| compound | space group | method | remark | conduction-band effective mass [m0] |
|---|---|---|---|---|
| triclinic AlHg2CuTeS3 | P1 | HISS+SOC | - | 0.17 |
| tetragonal CdBeRb2As2 | P-4m2 | MN15-L | - | 0.12 |
| BaMgPO4F | C2/c | DFT-LDA | - | 0.45 |
| orthorhombic SnCs2BrCl3I2 | Fmm2 | r2SCAN meta-GGA | - | 0.43 |
| MgZnIn2F6 | Fm-3m | DFT-LDA | - | 0.41 |
| MgNi2O3 | C2/m | HSE06 hybrid DFT | doubtful | 1.43 |
| tetragonal YCuGeS4 | I-4 | r2SCAN meta-GGA | doubtful: it relaxed to a cell whose proportions differ from the given one's by over 8% | 2.20 |
| monoclinic Sc2SSe2 | C2/m | DFT (PBEsol) | doubtful | 0.36 |